DFT results

## alpha-quartz silica, Tc_Si center, spin-polarized, total moment 4 μB at charge state -1 and 3 μB at charge state -2
HSE06 results
remark: such energies were too low in their lab check
vertical photoionization energy (electron release from charge -2): 1.73 eV
vertical emission energy if radiative (hole capture at charge -2): 6.09 eV

## cubic indium phosphide (F-43m), P_i center, spin-polarized, total moment 1 μB at charge state 0 and 0 μB at charge state -1
DD-r²SCAN results
remark: such values missed their lab check
vertical photoionization energy (electron release from charge -1): 0.47 eV
vertical emission energy if radiative (hole capture at charge -1): 1.01 eV

## cubic indium oxide, Te_O center, spin-polarized, total moment 0 μB at charge state +2 and 1 μB at charge state +1
DD-r²SCAN results
remark: one charge is never the lowest (negative U); such values missed their lab check
vertical photoionization energy (electron release from charge +1): 2.11 eV

## α-quartz germanium dioxide, H_i center, spin-polarized, total moment 1 μB at charge state 0 and 0 μB at charge state -1
r2SCAN results
remark: one charge is never the lowest (negative U); such energies were too low in their lab check
vertical photoionization energy (electron release from charge -1): 3.10 eV
vertical emission energy if radiative (hole capture at charge -1): 1.12 eV

## diamond cubic Si (Fd-3m), Se on Si's site next to interstitial F, net spin 0 μB at charge +1 and 1 μB at charge 0
HSE06 results
remark: it has rearranged away from the named sites; depends on the cell's size; such energies were too low in their lab check
vertical photoionization energy (electron release from charge 0): 0.07 eV
vertical emission energy if radiative (hole capture at charge 0): 1.07 eV
vertical photoionization energy (hole release from charge +1): 1.10 eV

## rutile SnO2 (P42/mnm), N on O's site, net spin 1 μB at charge +4 and 2 μB at charge +3, in a metastable form at charge +3
HISS results
remark: it has rearranged away from the named sites; the same atoms are lower as another defect; one charge is never the lowest (negative U); such values missed their lab check
vertical photoionization energy (electron release from charge +3): 2.18 eV
vertical emission energy if radiative (hole capture at charge +3): 1.87 eV

## HZO (HfZrO4) (Pc), V_O–V_Zr pair, at an O site coordinated by 1 Hf and 2 Zr (mean distance 2.11 Å), magnetic moment 1 μB in charge state +1 and 0 μB in charge state 0, metastable configuration in charge state +1
r2SCAN results
remark: the host also self-traps holes; such energies were too low in their lab check
vertical photoionization energy (hole release from charge +1): 1.46 eV

## β-gallium oxide, H_i–O_i pair, spin-polarized, total moment 1 μB at charge state +2 and 0 μB at charge state +1
HSE06 results
remark: the pair isn't bound at some charges; the host also self-traps holes; such energies were too low in their lab check
vertical photoionization energy (hole release from charge +2): 2.66 eV

## monoclinic zirconia (P21/c), Ga_Zr center, total spin moment of 2 μB in the +1 charge state and 1 μB in the 0 charge state, with a metastable structure in the 0 charge state
DD-r²SCAN results
remark: the same atoms are lower as another defect; the host also self-traps holes; such values missed their lab check
vertical photoionization energy (hole release from charge +1): 2.54 eV

## sapphire (alumina), Ta_Al center, spin-polarized, total moment 3 μB at charge state -1 and 2 μB at charge state -2
DD-r²SCAN results
remark: such values missed their lab check
vertical photoionization energy (electron release from charge -2): 3.55 eV
vertical emission energy if radiative (hole capture at charge -2): 6.60 eV

## anatase titanium dioxide (I41/amd), Fe_Ti center, spin-polarized, total moment 4 μB at charge state 0 and 5 μB at charge state -1
HSE06 results
remark: the host also self-traps holes; such energies were too low in their lab check
vertical photoionization energy (hole release from charge 0): 2.33 eV

## fluorite calcium fluoride, La_Ca center, spin-polarized, total moment 0 μB at charge state +1 and 1 μB at charge state 0
r2SCAN results
remark: such energies were too low in their lab check
vertical photoionization energy (electron release from charge 0): 2.26 eV
vertical emission energy if radiative (hole capture at charge 0): 5.78 eV